DFT results

## ScGe₂SbTe₅ (P3m1), neutral vacancy on the Sb sublattice, 36-atom supercell
r²SCAN+rVV10 results
maximum atom-resolved spin moment: 0.076 μ_B

## TiBiRu₂O₆ (R3)
revPBE results
maximum atom-resolved spin moment: 0.290 μ_B

## Ge4ZrNbTi2O16 (I222)
DFT (PBEsol) results
maximum atom-resolved spin moment: 0.024 μ_B
E_mix (ref. Ge₂ZrTiO₈ and Ge₂NbTiO₈, both C222): 0.328 meV per atom

## Sc4In3N7 (C2/m), neutral Sc vacancy (site 1 of 2), 42-atom cell
DFT (PBEsol) results
maximum atom-resolved spin moment: 0.164 μ_B

## MgCNi₃ (Pm-3m)
DFT (PBE) results
maximum atom-resolved spin moment: 0.000 μ_B

## Sc2O3 (R-3c), N substituting for O, 1 in 24
DFT (PBE) results
remark: doubtful
maximum atom-resolved spin moment: 0.611 μ_B

## alpha-quartz GeO₂ (P3₂21), neutral vacancy on the Ge sublattice, 27-atom supercell
DFT (PBEsol) results
remark: doubtful
maximum atom-resolved spin moment: 0.618 μ_B

## ZnNi3O4 (Pm-3m)
r2SCAN meta-GGA results
remark: not the ground state
maximum atom-resolved spin moment: 1.702 μ_B

## La₃FeO₆ (R3)
RPBE results
maximum atom-resolved spin moment: 3.977 μ_B

## KTlCr₂F₆ (Fm-3m)
DFT (PBEsol) results
maximum atom-resolved spin moment: 3.184 μ_B

## TiMoCN (P3m1)
HSE06 hybrid DFT results
maximum atom-resolved spin moment: 0.776 μ_B

## RbGdS₂ (R-3m)
DFT (PBEsol) results
maximum atom-resolved spin moment: 6.776 μ_B